Computed values

Task: estimate the r²SCAN result for Ge3SSeTe (Cm) (remark: doubtful: it includes the strain energy of another functional's geometry).
Answer: E$_{f}$ -0.10 eV atom⁻¹

Task: estimate the r²SCAN result for Al$_{8}$C$_{4}$S$_{3}$O (R3m) (remark: doubtful).
Answer: hole conductivity effective mass (directional harmonic mean) 0.521 m0

Q: What does GGA-PBE give for ordered InP$_{0.5}$As$_{0.5}$ (R3m)?
A: The atomic volume is 28.0 Å³ per atom.

Task: estimate the DFT-LDA result for the (11-20) surface of Zn3SSe2 (P3m1) (4.0 Å film).
Answer: theoretical direct band gap 2.839 eV

Q: What does WC give for the (110) face of Ag$_{4}$WO$_{4}$ (I4/mmm) (9.9 Å thick layer) (remark: doubtful: it includes the strain energy of another functional's geometry)?
A: The surface formation energy is 0.41 J/m².

Q: What does r²SCAN give for a slab model of the (110) surface of EuO (t ≈ 9 Å, outermost Eu atoms replaced with Y)?
A: The net magnetic moment μ is 2.29 μB per atom.

Task: estimate the GGA-PBEsol result for Sn substituting for In (site 1 of 2) in ScIn2Al3N6 (P3m1) (1 in 6).
Answer: lattice parameter a 3.281 Å, c-axis length 16.39 Å, average distance from the impurity site to the 4 nearest atoms 2.058 Å and change in average atomic volume -0.024 %

Q: What does GGA-PBEsol give for CsCl-type LiMg (remark: doubtful)?
A: The average nearest-neighbour interatomic distance is 2.959 Å.

Q: What does PET-MAD-S 1.6 (machine-learned potential) give for the (100) face of ordered PbS$_{0.8}$Se$_{0.2}$ (C2/m) (18.5 Å thick layer)?
A: The surface formation energy is 0.40 J/m².

Q: What does PET-OMAD-S (machine-learned potential) give for ordered Sn$_{0.875}$Ge$_{0.125}$ (P$\bar{4}$3m)?
A: The atomic volume is 33.2 Å³ per atom.

Q: What does GFN1-xTB (tight binding) give for a Bi$_{\mathrm{Se}}$ center (site 5 of 8) in TaWMo$_{2}$Se$_{8}$ (P3m1) (site fraction 1/24)?
A: The near-Fermi-level density of states (DOS, window half-width ≈ 0.4 eV) is 0.211 states/eV per atom.

Task: estimate the GGA-PBE result for a sheet of Hf2TiS6 (C2/m) (1 layer).
Answer: electron affinity χ 5.68 eV

Task: estimate the GGA-PBEsol result for IrPd2NiGe2 (P4/nmm).
Answer: lattice parameter a 3.716 Å, c-axis length 12.51 Å, mass per unit volume 11.71 g/cm^3, average nearest-neighbour interatomic distance 2.418 Å and shortest interatomic distance 2.363 Å

Q: What does GGA-PBEsol give for half-Heusler TiNiSn (F-43m)?
A: The theoretical direct band gap is 1.188 eV.

Task: estimate the GGA-PBEsol result for the (10$\bar{1}$0) face of Fe2P-type Pt$_{2}$Ge (5.9 Å thick layer).
Answer: theoretical E$_{g}$ 0.00 eV

Q: What does DFT-LDA give for ordered Si$_{0.625}$Ge$_{0.375}$ (P$\bar{4}$3m)?
A: The Γ-point frequency of the computational cell's topmost phonon branch is 476.5 cm^-1 and the ΔE$_{mix}$ vs. Fd$\bar{3}$m Ge and Fd$\bar{3}$m Si is 11.67 meV per atom.

In experiments on Si3N4 (phase not stated), the mean surface energy is 1.8 J/m² (clean powder).
Task: estimate the GGA-PBE result for the (0001) face of β-Si$_{3}$N$_{4}$ (7.3 Å thick layer) (remark: doubtful: it includes the strain energy of another functional's geometry).
Answer: surface formation energy 2.68 J/m²

Q: What does PBE+D3(BJ) give for a two-dimensional crystal of ordered Sb$_{2}$S$_{0.5}$SeTe$_{1.5}$ (Cm) (thickness 1 layer)?
A: The theoretical direct band gap is 0.923 eV.

Q: What does r²SCAN give for the (010) face of ordered Hf$_{0.5}$Ti$_{0.5}$NbC$_{2}$ (C2/m) (7.9 Å thick layer)?
A: The vacuum work function is 3.68 eV.

Q: What does PET-OMAD-S+D3(BJ) (machine-learned potential) give for In4Ga4As3P5 (Amm2)?
A: The bulk modulus B is 70 GPa.

Q: What does GGA-PBEsol give for a Si$_{\mathrm{As}}$ center in ordered NiZnSb$_{0.5}$As$_{0.5}$ (P4mm) (site fraction 1/4)?
A: The substitutional energy is -0.01 eV.

Task: estimate the PBEsol+D3 result for Hg2SSe (P3m1) (remark: without LO-TO splitting).
Answer: highest phonon wavenumber at q = 0 (without LO–TO splitting) 265 cm^-1

Q: What does GGA-PBEsol give for a Sc$_{\mathrm{In}}^{0}$ center in ordered Sc$_{0.25}$In$_{0.25}$Al$_{0.5}$N (I$\bar{4}$) (32-atom simulation cell)?
A: The average nearest-neighbor outward relaxation at the defect site is -0.065 Å and the largest atomic shift in the host crystal is 0.065 Å.

Q: What does r²SCAN give for a Pt$_{\mathrm{Co}}$ center in MnCo (Pm$\bar{3}$m) (site fraction 1/16)?
A: The near-Fermi-level density of states (DOS, window half-width ≈ 0.4 eV) is 0.754 states/eV per atom, the spin polarization around the Fermi energy is 65.62 %, the total magnetic moment per cell is 66.03 μ_B and the largest local spin magnetic moment μ$_{spin}$ is 3.169 μ_B.

Task: estimate the r2SCAN+rVV10 result for a Mn$_{\mathrm{Rh}}$ center in Ti$_{2}$Ru$_{3}$RhAl$_{2}$ (P4/mmm) (site fraction 1/4).
Answer: near-Fermi-level density of states (DOS, window half-width ≈ 0.4 eV) 0.422 states/eV per atom

Q: What does r²SCAN give for ordered Sc$_{0.5}$In$_{0.125}$Ga$_{0.375}$N (P2/m)?
A: The hole conductivity effective mass (directional harmonic mean) is 0.577 m0.

Task: estimate the GGA-PBEsol result for a neutral Zn vacancy in Mg4ZnO5 (R-3m) (40-atom cell).
Answer: largest local spin magnetic moment μ$_{spin}$ 0.202 μ_B

Q: What does GGA-PBE give for a V$_{\mathrm{Ru}}^{0}$ center in CoRuAl$_{2}$ (Fm$\bar{3}$m) (32-atom simulation cell)?
A: The average nearest-neighbor outward relaxation at the defect site is -0.045 Å and the largest atomic shift in the host crystal is 0.045 Å.

Q: What does DFT-LDA give for a two-dimensional crystal of AuTlI$_{4}$ (P2$_{1}$/c) (thickness 1 layer)?
A: The ionization potential (IP) is 6.15 eV.

Task: estimate the GGA-PBE result for a slab model of the (001) surface of RhGe (t ≈ 10 Å, outermost Ge atoms replaced with Sb).
Answer: vacuum work function 4.60 eV

Q: What does PET-OMat-S (machine-learned potential) give for a Hf$_{\mathrm{W}}$ center (next to 10 Si) in ordered W$_{0.75}$Mo$_{0.25}$Ge$_{0.25}$Si$_{1.75}$ (Amm2) (site fraction 1/6)?
A: The substitutional energy is 0.32 eV.

Q: What does optB88-vdW give for FeCo$_{2}$ (P$\bar{3}$m1)?
A: The theoretical E$_{g}$ is 0.00 eV.